Simulation summary

## Au5Cu3 (space group P4/mmm)
EAM (force field) results
volume: 15.1 Å³ per atom

## MnV₃Zr₂ (space group R3̄m)
r²SCAN+rVV10 results
volume: 15.7 Å³ per atom

## Ni₂Ru₃CoSc₆ (space group I4mm)
SevenNet-l3i5 (machine-learned potential) results
volume: 16.2 Å³ per atom

## Ge₅SSe₃Te (space group R3m), at 6 GPa
HSE results
volume: 20.9 Å³ per atom

## PdZr (space group P4/nmm)
HSE results
volume: 18.7 Å³ per atom

## Rh₇Ti (space group Fm3̄m)
PET-MAD-S 1.6 (machine-learned potential) results
volume: 13.8 Å³ per atom

## SnAg₂SSe₂ (space group Cmc2₁)
PET-MAD-S 1.6 (machine-learned potential) results
volume: 26.5 Å³ per atom

## RbVN2 (space group Fd-3m)
PBEsol+SOC results
volume: 17.4 Å³ per atom

## VS₂IBr (space group P1̄)
rVV10 results
volume: 25.3 Å³ per atom

## Sr₂N₂Cl (space group C2/c)
r²SCAN results
volume: 19.9 Å³ per atom

## wurtzite-derived Zn₂PN₃, +1% [100] uniaxial strain
r²SCAN results
volume: 10.5 Å³ per atom

## AgKRb₄Te₂H₂ (space group I4/mmm)
r²SCAN+rVV10 results
volume: 30.8 Å³ per atom